First-principles data

Calculations on vanadium substituting for Ga in beta-Ga₂O₃ (space group C2/m, no. 12) (charge +1, spin 1/2, on the Ga site with 6 O at a mean 2.00 Å, about Cs symmetry, nucleus: Ga with 6 O at 1.92 to 2.15 Å, 3.15 Å from the atom with the most spin, mean of 2 alike) with PBEsol on HSE06 geometries yield a ⁶⁹Ga quadrupolar coupling constant CQ of 12.0 MHz and a Voronoi atomic spin population ρ of 0.000 electrons.
With RPBE//rev-vdW-DF2, we obtain for the reaction Mo((CH3)3CN)2(N(CH3)2)* → Mo((CH3)3CN)(N(CH3)2)* + (CH3)3CN* on Mo/Si-terminated tetragonal MoSi2(110) (remark: this method puts whole depositions too far uphill) a ΔE_rxn (species adsorbed separately) of -0.72 eV.
Calculations on the reaction MoCl4* → MoCl3* + Cl* (further dissociation; following MoCl5 → MoCl4* + Cl*; the grafted Mo is bonded to four Ta of the surface) on bare Ta(110) (1.23 nm² cell) with r2SCAN+rVV10 (remark: not checked against measurements; other bonds change too; the starting surface has a lower form) yield an energy change of the reaction of -0.31 eV.
With HSE06 on r2SCAN geometries, we obtain for a Zn atom (with a share of the trapped electrons; neighbours O at 1.93 and 1.96 Å; nearest metal Zn at 2.51 Å; 1.59 Å from the defect) at an O vacancy with one H 2.7 Å away (charge -1; as H on metal; the missing O was bonded to 4 Zn; the metals nearest to the vacant site are Zn at 1.6 Å, Zn at 1.7 Å, Zn at 1.7 Å, Zn at 2.8 Å and Zn at 3.1 Å) in amorphous oxide of In and Zn in the atomic ratio 1:5 (remark: such values missed their lab check; a learned potential made the glass; metals trap two of the electrons, and in HSE06 such forms are almost never as stable as charge +1) a C_Q (e²qQ/h) of ⁶⁷Zn of 45.8 MHz and an EFG asymmetry parameter η of 0.16.
Calculations on perovskite BaZrO₃ with 1 La and 1 K co-substituted on the Ba site in 8 formula units (stress-free P4̄m2 structure, most stable ordering found, pseudocubic frame with a ≤ b ≤ c) with LDA (remark: the same calculation in PBEsol on the r2SCAN+rVV10 structure missed its lab check) yield an electronic contribution to the permittivity along a of 4.90, an ε^∞_bb of 4.90 and an ε∞ along c of 4.97.
Calculations on an O atom (neighbours Ga at 1.84 Å (which has 4 O), Zn at 2.01 Å (4 O), In at 2.11 Å (6 O), In at 2.59 Å (7 O)) in amorphous phase of In-Ga-Zn-O with 1:2:1 cation stoichiometry (quenched, defect-free, sample ID 7, 1 eV broadening applied, energy calibrant: measured ZnO peak) with r2SCAN with a full core hole (remark: not checked against measurements; a learned potential made the glass) yield a σ_peak (O K-edge absorption, 1st of 2 peaks) of 1.18 Mb and a maximum cross-section σ_max of O K-edge absorption peak 2 of 2 of 1.00 Mb.
With r2SCAN ΔSCF, we obtain for a vacant O site adjacent to a H interstitial defect in zircon-type ZrSiO₄ (charge +1, atom: O with 1 Si at 1.63 Å and 2 Zr at 2.04 to 2.29 Å, 4.2 Å from the defect) (remark: such values missed their lab check; the H fills the vacancy) a change in oxygen 1s binding energy from its perfect-crystal value of 0.59 eV, an O 1s BE shift due to initial-state effects, relative to the perfect lattice of 0.61 eV and a ΔEB(O 1s) due to final-state effects (vs. the pristine host) of -0.02 eV.
With PBEsol on r2SCAN+rVV10 geometries, we obtain for a substrate-free Hf₀.₅Zr₀.₅O₂ film with a thickness of 6 cation layers, cut parallel to the (010) plane of the polar Pca21 crystal (clean slab, biaxial strain of +3%, polar axis along c, alternating Hf/Zr layers) (remark: not checked against measurements; it may have no barrier to the lower form; only metastable) a specific surface energy (mean of both faces, relative to the equally strained crystal) of 1.64 J m-2, an energy relative to the unstrained bulk monoclinic (P21/c) phase of 609.9 meV per cation and a magnitude of the vacuum potential step across the slab of 0.00 eV.
With HSE06, we obtain for a V_N–H complex near the Si₃N₄/polar GaN interface (6.0 Å deep in GaN, interface 2, N-face (0001̄) GaN/Si₃N₄) (remark: one site in one model; a metastable level; this method missed its lab check) a thermodynamic charge-state transition energy (+1/0) from the valence band top of GaN of 1.97 eV.
With HSE06, we obtain for Pd on Zn's site in wurtzite ZnO (space group P63mc) (charge 0, spin 1, about Cs symmetry, nucleus: O with 3 Zn at 1.93 to 1.97 Å and 1 Pd at 2.13 Å, 2.13 Å from the atom with the most spin, mean of 2 alike) an integrated p spin density inside the atomic PAW sphere of 0.082 electrons.
Calculations on polar orthorhombic (Pca21) ZrO2 with Sr on 3.12% of the cation sites, compensating vacancies on 1.56% of the O sites and uncompensated vacancies on 1.56% of the O sites (stress-free, one quasi-random Zr31SrO62 cell) with HSE06 (remark: not checked against measurements) yield a unit-cell dimension a of 5.273 Å, a lattice parameter b of 5.061 Å and a lattice parameter c of 5.101 Å.
With CCSD(T)//PBE0-D3(BJ), we obtain for the gas-phase reaction CrBr4 → CrBr3 + Br (remark: the program warned about an electronic state) a bond strength as the dissociation enthalpy at T = 298 K of 184.3 kJ/mol.
Calculations on a Si atom (bonded to 2 H, and to 3 Co of the surface; one of 2 alike) of intact adsorbed Si2H6 on clean (0001) surface of cobalt (adsorbed at a surface density of 1.19 × 10¹⁴ per cm²) with RPBE ΔSCF on r2SCAN+rVV10 geometries (remark: not checked against measurements; partly dissociated, with a bond stretched by over 18%; at best metastable, as a reacted form is lower) yield a Si 2p3/2 binding energy shift with respect to Si bound to 3 H and another Si in gaseous Si₂H₆ (adsorbate-free surface's work function added) of -1.92 eV.
Calculations on B trapped at a vacancy of Al in V2AlC (space group P63/mmc) (B next to 6 V and 6 Al) with r2SCAN yield a smallest ħω of the three localized B modes in a rigid host lattice of 12 meV, an energy quantum of the second-highest of the three localised boron vibrations with the host held fixed of 12 meV and a highest vibrational mode energy ħω of B (host atoms fixed) of 33 meV.
Calculations on the etch step (*O)2SiF2 + H2O(g) → (*O)SiF2(OH) + *OH (H2O breaking the Si-O back bond; once the site has reacted with 2 HF) on bare α-quartz SiO2(0001), closed by siloxane bridges (1.44 nm² surface cell) with transition-state theory on RPBE//r2SCAN+rVV10 (remark: r2SCAN+rVV10 missed its lab check on barriers) yield a log10(rate/s⁻¹) per free site, from the gas at 1 Torr and 25 °C of -20.2, a log10(rate/s⁻¹) per free site, from the gas at 1 Torr and 250 °C of -11.0 and a log10(rate/s⁻¹) per free site, from the gas at 1 Torr and 600 °C of -5.9.
Calculations on the band of the bend of CH bonded to two C and Ru (mixed with the C-C stretch of CH bonded to two C and Ru; C-C stretch of CH2 bonded to two C; the highest in wavenumber of 6 such; one mode per cell) at the reacting site after the step Ru(EtCp)2 → C14H17Ru* + H* (Ru(EtCp)2 dissociates at a C-H bond of an ethyl's CH3) on Ir(111) with 0.25 ML of O in fcc hollows, (2×2) (cell area 1.0 nm²) with rev-vdW-DF2 (remark: not checked against measurements; the product may have lower forms) yield a per-cell infrared absorption intensity for light polarized normal to the surface of 0.4 km/mol.
With r2SCAN on r2SCAN+rVV10 geometries, we obtain for one N2 molecule in amorphous Y2Si2O7 (remark: not checked against measurements; a learned potential made the glass) an incorporation energy at the lowest-energy site (relative to the isolated gas species, negative if bound, median of 5 supercells) of 0.61 eV.
Calculations on a freestanding 1.13-nm-thick (112̄0)-oriented thin film of MoP (space group P6̄m2, no. 187) (thickness: 7 atomic layers, top-side adsorbate: ordered F at 5.6 atoms/nm², temperature: 300 K, transport direction: [11̄00]) with PBEsol on rescaled r2SCAN geometries (remark: not checked against measurements; functionals differ widely on its moments; for the clean film: very sensitive to the Fermi level) yield a ballistic conductance normalized to the clean-film value in the same crystallographic direction of 0.942.
Calculations on the etch step (*Ge)GeH2Cl + HF(g) → *GeH + GeH2ClF(g) (HF breaking the last Ge-Ge back bond) on H-terminated Ge(111) (one H per surface Ge atom) (1.25 nm² surface cell) with r2SCAN+rVV10 yield a length of the new germanium–hydrogen bond in the reaction product of 1.54 Å.
Calculations on Y diffusion by exchange with a vacancy in ScAl (space group Pm3̄m, no. 221) (substitutional on the Sc site, paired with V_Sc) with PBEsol on r2SCAN geometries (remark: not checked against measurements; the whole cell distorts, so it may depend on the cell's size; an upper bound; activation energies built on it missed their lab check) yield a barrier to long-range 3D migration of 1.70 eV and a highest saddle-point energy for solute jumps, relative to the most stable solute–vacancy pair of 1.47 eV.
Calculations on Ge substituting for In adjacent to Mg substituting for In in bixbyite In₂O₃ (space group Ia3̄, no. 206) (ground-state configuration in each charge state) with HSE06 (remark: not checked against measurements) yield a ΔE^f (q = 0, hydrostatic, ΔV/V0 = -1.5%) of -247 meV, a ΔE^f (q = 0, hydrostatic, ΔV/V0 = +1.5%) of 230 meV, a change in defect formation energy at -2% biaxial strain in the (001) plane, most favorable orientation, charge state 0 of -342 meV, a change in defect formation energy at +2% biaxial strain in the (001) plane, most favorable orientation, charge state 0 of 291 meV, an E_form(ε = -1%) − E_form(ε = 0), uniaxial σ ∥ [110], q = 0, lowest-energy orientation of -83 meV and an E_form(ε = +1%) − E_form(ε = 0), uniaxial σ ∥ [110], q = 0, lowest-energy orientation of 30 meV.
With PBEsol, we obtain for Fe substituting for Si in 3C-SiC (charge state +2, 2 unpaired electrons) (remark: from a small supercell, whose images affect the defect strongly) a shortest Fe–C distance around Fe (×4) of 1.86 Å and a harmonic iron–carbon stretch constant for the 4 closest carbon atoms of 10.5 eV/Å².
With binary-encounter-Bethe (BEB) theory on G0W0 levels//ωB97X-D3(BJ), we obtain for gaseous BF3(OH2) (name: aquatrifluoroboron) (remark: not checked against measurements) a total electron ionization cross section at 15 eV of 0.0214 Å², a total electron ionization cross section at 20 eV of 0.920 Å², a total electron ionization cross section at 30 eV of 3.19 Å², a total electron ionization cross section at 50 eV of 5.73 Å², a total electron ionization cross section at 70 eV of 6.83 Å² and a total electron ionization cross section at 100 eV of 7.34 Å².
Calculations on an As dangling bond with three Ga back bonds close to the interface of HfO₂ on (110) GaAs (1.2 Å into the GaAs from interface 2, the lower (110) face of GaAs against HfO2, total charge 0, reaction: As• + H2O → As-OH + H) with r2SCAN+rVV10 (remark: one path at one site in one model; the released atom ends up bonded, not free; an end point may not be fully relaxed; the end is hardly a minimum; the climb out of an intermediate well exceeds this barrier; more than one step, with one saddle converged; not checked against measurements) yield a backward barrier of 0.00 eV.